First-principles data

formula; space group; system; method; result
ordered RuAs1.5P0.5; Pm, monoclinic; -1.2% biaxial strain in the (001) plane; hybrid DFT (HSE06); "computed direct gap E_g,dir 1.656 eV; strain-induced change in total energy 6.583 meV per atom; mean in-plane stress (negative in compression) -5.412 GPa"
CO2 (carbon dioxide); R-3c, rhombohedral; -; r²SCAN+D3(BJ); computed direct gap E_g,dir 7.367 eV